[PW91] ScHgC2 (#129): near-Fermi-level density of states (DOS, window half-width ≈ 0.2 eV) = 0.414 states/eV per atom
[DFT-PBEsol] InBaF3 (#221), in the LiBaF3 lattice: near-Fermi-level density of states (DOS, window half-width ≈ 0.2 eV) = 0.667 states/eV per atom
[DFT-r2SCAN] Ta3VSe8, two-dimensional structure: near-Fermi-level density of states (DOS, window half-width ≈ 0.2 eV) = 0.352 states/eV per atom, spin polarization around the Fermi energy = -30.67 %
[DFT-r2SCAN] CoCu (#194): near-Fermi-level density of states (DOS, window half-width ≈ 0.2 eV) = 0.518 states/eV per atom, average vF = 5.107 10⁵ m/s, spin polarization around the Fermi energy = -46.59 %, highest spin magnetic moment among all atomic sites = 1.892 μ_B
[DFT-PBE] C49 TiSi2 (Cmcm), +1% uniaxial strain along [010]: near-Fermi-level density of states (DOS, window half-width ≈ 0.2 eV) = 0.271 states/eV per atom, E(ε) − E(0) = 0.632 meV/atom, stress along the uniaxial loading direction (positive for tension) = 1.677 GPa
[PBE+D3(BJ)] AlB2N2P (#44), biaxial ε∥ = -1.2%, (001) plane: near-Fermi-level density of states (DOS, window half-width ≈ 0.2 eV) = 0.093 states/eV per atom
[WC] PbSiGe2 (P-4m2): near-Fermi-level density of states (DOS, window half-width ≈ 0.2 eV) = 0.117 states/eV per atom
[SCAN] W3Re (#71), ε_[010] = +0.8%, uniaxial: near-Fermi-level density of states (DOS, window half-width ≈ 0.2 eV) = 0.586 states/eV per atom, average vF = 6.695 10⁵ m/s
[rSCAN] C15 HfV2 (Fd-3m): near-Fermi-level density of states (DOS, window half-width ≈ 0.2 eV) = 2.159 states/eV per atom
[PBE+D3(BJ)] monoclinic Bi2Pd, P-1 before relaxation: near-Fermi-level density of states (DOS, window half-width ≈ 0.2 eV) = 0.377 states/eV per atom, energy per atom referenced to the C2/m structure = 0.01 meV/atom
[DFT-PBE] TiWZn6 (#123), biaxial ε∥ = +1%, (001) plane: near-Fermi-level density of states (DOS, window half-width ≈ 0.2 eV) = 0.358 states/eV per atom
[DFT-PBE] La2TiScO6 (#123): near-Fermi-level density of states (DOS, window half-width ≈ 0.2 eV) = 0.326 states/eV per atom
[DFT-PBEsol] ordered NiGe0.5Si0.5 (#11), biaxial ε∥ = +2.4%, (001) plane: near-Fermi-level density of states (DOS, window half-width ≈ 0.2 eV) = 0.265 states/eV per atom, E(ε) − E(0) = 11.63 meV/atom, mean biaxial stress (tension positive) = 5.724 GPa
[DFT (LDA)] Li2NbOsO6 (#146): near-Fermi-level density of states (DOS, window half-width ≈ 0.2 eV) = 0.596 states/eV per atom
[DFT-PBE] CoZnO2 (P3m1), -0.75% biaxial strain in the (0001) plane (remark: not the ground state; doubtful): near-Fermi-level density of states (DOS, window half-width ≈ 0.2 eV) = 0.367 states/eV per atom, spin polarization around the Fermi energy = -95.96 %
[TPSS] TiZr2WSi4 (#25): near-Fermi-level density of states (DOS, window half-width ≈ 0.2 eV) = 0.446 states/eV per atom
[revPBE] NaCu4Se3 (P4/mmm): near-Fermi-level density of states (DOS, window half-width ≈ 0.2 eV) = 0.407 states/eV per atom
[PBE+D3(BJ)] Ag3Cu3Sn2 (#6), biaxial ε∥ = -3%, (001) plane: near-Fermi-level density of states (DOS, window half-width ≈ 0.2 eV) = 0.255 states/eV per atom
[GFN1-xTB (tight binding)] corundum-type titanium(III) oxide, ε_[0001] = +1.5%, uniaxial: near-Fermi-level density of states (DOS, window half-width ≈ 0.2 eV) = 1.840 states/eV per atom, E(ε) − E(0) = 1.306 meV/atom, stress along the uniaxial loading direction (positive for tension) = 2.143 GPa
[DFT-PBE] LuCu5 (F-43m), +1% biaxial strain in the (001) plane: near-Fermi-level density of states (DOS, window half-width ≈ 0.2 eV) = 0.533 states/eV per atom
[r2SCAN+rVV10] L12 NbRu3, 2.5 GPa: near-Fermi-level density of states (DOS, window half-width ≈ 0.2 eV) = 1.031 states/eV per atom, average vF = 5.241 10⁵ m/s
[DFT-PBEsol] Fe3Pt2Ni5 (#12), biaxial ε∥ = +4.5%, (001) plane: near-Fermi-level density of states (DOS, window half-width ≈ 0.2 eV) = 1.230 states/eV per atom, spin polarization around the Fermi energy = -66.90 %, highest spin magnetic moment among all atomic sites = 2.901 μ_B
[DFT-PBE] YMnSe3 (#194) (remark: doubtful): near-Fermi-level density of states (DOS, window half-width ≈ 0.2 eV) = 0.214 states/eV per atom, spin polarization around the Fermi energy = 85.70 %, highest spin magnetic moment among all atomic sites = 3.666 μ_B
[DFT-PBEsol] LaNiZn (#189): near-Fermi-level density of states (DOS, window half-width ≈ 0.2 eV) = 0.717 states/eV per atom
[DFT-PBEsol] 3R-calcium disilicide (#166): near-Fermi-level density of states (DOS, window half-width ≈ 0.2 eV) = 0.250 states/eV per atom, average vF = 4.069 10⁵ m/s
[DFT-PBEsol] Mg2CuCd (#225): near-Fermi-level density of states (DOS, window half-width ≈ 0.2 eV) = 0.284 states/eV per atom, average vF = 12.14 10⁵ m/s, Voigt–Reuss–Hill shear modulus = 23.95 GPa, modulus of elasticity (Hill average) = 63.86 GPa, C11 = 72.91 GPa, C12 = 59.26 GPa
[DFT-PBEsol] CoNiSi4 (#123): near-Fermi-level density of states (DOS, window half-width ≈ 0.2 eV) = 0.178 states/eV per atom, orientationally averaged unscreened plasma frequency = 5.668 eV, intraband plasma energy for polarisation parallel to the basal plane = 5.792 eV, Drude ħω_p (c-axis component) = 5.412 eV, (ρλ)_avg over directions = 14.47 10⁻¹⁶ Ω m², ab-plane ρ × λ = 13.95 10⁻¹⁶ Ω m²
[DFT-r2SCAN] CaGe (#63): near-Fermi-level density of states (DOS, window half-width ≈ 0.2 eV) = 0.357 states/eV per atom, average vF = 4.237 10⁵ m/s
[DFT-r2SCAN] Cr2CoGa (#225): near-Fermi-level density of states (DOS, window half-width ≈ 0.2 eV) = 1.083 states/eV per atom, average vF = 2.356 10⁵ m/s, spin polarization around the Fermi energy = 60.38 %, highest spin magnetic moment among all atomic sites = 2.821 μ_B
[DFT-PBE] Zr3N2 (#167), biaxial ε∥ = -1.5%, (10-10) plane: near-Fermi-level density of states (DOS, window half-width ≈ 0.2 eV) = 0.404 states/eV per atom
[DFT-r2SCAN] VNbCB (R3m), on the lattice of VNbCN (remark: doubtful: the average over energy may be far from the value at the Fermi level itself, and can even change the other way): near-Fermi-level density of states (DOS, window half-width ≈ 0.2 eV) = 0.436 states/eV per atom
[optB88-vdW] LiSr4Mg (#97): near-Fermi-level density of states (DOS, window half-width ≈ 0.2 eV) = 1.022 states/eV per atom